{"formula": "amorphous InGaZnO4 with a surface OH density of 6.9 nm⁻²", "case": "surface Ga atom (bonded to 5 O; 4.4 Å below the adsorbate-free surface's top heavy atom) beside intact adsorbed TiCl4, coverage 0.86 per nm²", "xc": "HSE06 ΔSCF on r²SCAN+rVV10 geometries", "remark": "its lab check passed, but had no case like this; one small patch, and a learned potential made the glass; the surface is metastable, as it has a lower form; its calibration, in a metal, may not carry over; a bond of the surface opens", "core-level Ga 2p3/2 binding energy (from the vacuum level of the adsorbate-free surface, calibrated to one measured line) [eV]": 1122.28}
{"formula": "pristine GaN(10-10)", "case": "surface Ga atom (bonded to 3 N, and to O of the adsorbate; level with the adsorbate-free surface's top heavy atom) beside the adsorbed product of the step MoO2Cl2 → MoO2Cl* + Cl*, coverage 1.01 per nm²", "xc": "PBEsol ΔSCF on r²SCAN+rVV10 geometries", "remark": "its lab check passed, but had no case like this; its calibration, in a metal, may not carry over; the product may have lower forms", "core-level Ga 2p3/2 binding energy (from the vacuum level of the adsorbate-free surface, calibrated to one measured line) [eV]": 1121.64}